DFT results

Crystal & Space group & Case & Theory & Remark & Result \\
\hline
reactant complex of the gas-phase reaction HfCpCl3 + Si(OH)2(OSiH3)2 → Hf(OSi(OH)(OSiH3)2)CpCl2 + HCl & - & singlet; second reactant: a molecular model of a geminal silanol; surface modeled: silica & r2SCAN-D4//ωB97X-D3(BJ) & not checked against measurements & relative enthalpy ΔH at 298 K (isolated reactants taken as zero) -59.2 kJ mol⁻¹ \\
clean Ru(0001) & - & RuO4 adsorbed on a full inhibitor layer of aniline (bound by aniline → C6H6N* + ½ H2; 1.9 per nm²), 1.57 nm² cell & r2SCAN+rVV10 & - & shortest adsorbate–surface O–Ru distance (O of the adsorbate, Ru of the surface) 1.93 Å; precursor Ru height above the top non-hydrogen atom of the undisturbed layer 0.3 Å; net Bader charge of the adsorbed molecule -1.76 e \\
ZrSi2-type LuGe2 & - & (110) top surface, current in that plane and perpendicular to [001], single crystal with fully diffuse surfaces & r2SCAN + a Boltzmann size-effect model & not checked against measurements; its bulk resistivity comes from a calculation that missed its lab check & electrical resistivity at T = 295 K for a square cross-section interconnect line with 5 nm width 95.5 uOhm cm; electrical resistivity at T = 295 K for a square cross-section interconnect line with 10 nm width 69.2 uOhm cm; electrical resistivity at T = 295 K for a square cross-section interconnect line with 20 nm width 56.3 uOhm cm \\
aqueous etch step in which water breaks the Si-H bond of SiGe (modeled as the cluster Si(GeH3)2F-H) & - & 3 further explicit waters, in pure water, associative path & LC-ωPBE-D3(BJ)/SMD//B3LYP-D4 & this method missed its lab check; in ωB97M-V/SMD it lies below a neighboring minimum, so is no barrier from that side & relative Gibbs free energy of TS1 (Si-O bond forming and 2 H transfers, 25 °C, separated reactants set to zero) 60.1 kJ mol⁻¹ \\
the gas-phase dissociative ionization e⁻ + SiEtCl → SiEt⁺ + Cl + 2 e⁻ & - & - & CCSD(T)//ωB97X-D3(BJ) & not checked against measurements & reaction threshold energy from thermochemistry at 0 K 11.33 eV \\
monoclinic ZrO2 & P21/c, no. 14 & Si_Zr defect, charge +1, spin 1/2, about C1 symmetry, nucleus: Zr with 7 O at 2.03 to 2.29 Å, 2.12 Å from the atom with the most spin & HSE06 & the isotropic part is numerically unsure by about 3 MHz; the isotropic part lacks core polarization & ⁹¹Zr Fermi contact term A_iso 10.6 MHz \\
amorphous In-Ga-Zn oxide (In:Ga:Zn = 3:1:1) & - & O atom (neighbours In at 2.10 Å (which has 5 O), In at 2.16 Å (4 O), In at 2.26 Å (6 O), In at 2.45 Å (6 O); 2.27 Å from the defect) at an O vacancy (charge +2; the missing O was bonded to 3 In; nearest metals In at 2.1 Å, In at 2.2 Å, In at 2.3 Å, In at 3.2 Å and In at 3.3 Å), 1 eV broadening, energy scale calibrated to ZnO's measured peak & r2SCAN with a full core hole & not checked against measurements; a learned potential made the glass & maximum cross-section σ_max of the 1st of 2 O K-edge absorption peaks 0.97 Mb; cross section at the 2nd of 2 maxima in the O K-edge NEXAFS 0.62 Mb \\
elementary step SiCl2I* → SiClI* + Cl* on the Si-terminated (210) surface of TiSi (cell with b < c < a) & - & - & r2SCAN+rVV10//rev-vdW-DF2 & not checked against measurements & reaction energy at infinite separation of the adsorbed species -0.10 eV \\
a-Si:H with 10 at.% H (H12Si108 model) & - & reaction Si-Si + H2 → Si-H + H-Si of one molecule with one Si-Si bond, at one 2.37 Å bond picked for a low transition state, with the attacked Si bonded to 4 Si, and the leaving Si to 4 Si at angles of 84°, 121° and 131° to the bond & r2SCAN+rVV10 & a learned potential made the glass; some cells of the glass have a lower form & zero-point energy correction to the pre-reaction complex energy (relative to the free gas and the empty glass) 0.08 eV; zero-point energy correction to the reaction energy (relative to the free gas and the empty glass) 0.15 eV \\
the (41-51) twin boundary in WC-type MoP & - & - & LAK + Landauer transport & the same calculation in r2SCAN missed its lab check on pure metals' clean boundaries & RA product 3.92 fΩ m²; R̄ 69.9 %; area-normalised Landauer conductance, G/A 0.1782 ×10¹⁵ S/m² \\
a shorted capacitor of wurtzite Al0.67Sc0.33N (0001) between Al(111) electrodes & - & 8 cation planes thick, ordered alloy with zigzag chains of the rarer cation, fcc Al strained to fit the film, abrupt single-domain model, with 1 N removed and 1 O added for each outermost cation at its top interface, polarized toward the top interface & TASK on r2SCAN+rVV10 geometries & not checked against measurements; an electrode reconstructed; carriers spilled into the film in r2SCAN+rVV10, so barriers and fields reflect a pinned band edge, not the interface; an electrode reconstructed in the reference capacitor & ΔΦ_Bn (top interface, vs. stoichiometric interface) -1.89 eV \\
dissociation of adsorbed cyclo[C(CC)CHCH(O)CHCHCH] into cyclo[C(CC)CCH(O)CHCHCH]* and H* on Mo(111) & - & - & rev-vdW-DF2 & this method missed its lab check & energy barrier for the surface reaction from the adsorbed initial state 0.66 eV \\
tetragonal CaSi2 & - & r2SCAN structure & r2SCAN + Boltzmann transport with a constant mean free path & this method missed its lab check; the bands' parts of the mean Hall coefficient nearly cancel, so unequal scattering could change even its sign & ordinary Hall coefficient for B ∥ a and ω_cτ ≪ 1 at 295 K (R_H < 0 for electrons) 1.40 ×10⁻¹⁰ m³/C; low-field ordinary Hall coefficient R_H at 295 K for B ∥ c 0.927 ×10⁻¹⁰ m³/C; ordinary Hall coefficient R_0 in the weak-field limit at 295 K, averaged over directions (negative for electron-like carriers) 1.24 ×10⁻¹⁰ m³/C \\
the gas-phase reaction Zn(NMe2) → Zn + NMe2 & - & - & a collision-limit estimate on CCSD(T)//PBE0-D3(BJ) & not checked against measurements & upper bound on log10(k∞/s⁻¹) at 200 °C 10.2; upper bound on log10(k∞/s⁻¹) at 300 °C 11.1; upper bound on log10(k∞/s⁻¹) at 400 °C 11.8 \\
gas-phase ion-pair dissociation e⁻ + SF6 → SF5⁺ + F⁻ + e⁻ & - & - & ωB97M-V//ωB97X-D3(BJ) & not checked against measurements & reaction threshold energy from thermochemistry at 0 K 10.64 eV \\
zinc-blende BP & F-43m, no. 216 & Ni_i defect, neutral, 1e20 defects/cm³ & PBEsol (partly with r2SCAN force constants) + T-matrix and Boltzmann transport & the same calculation in r2SCAN missed its lab check & lattice thermal conductivity κ_L at 300 K with the defect modeled as a massless force-constant perturbation 258 W/(m K) \\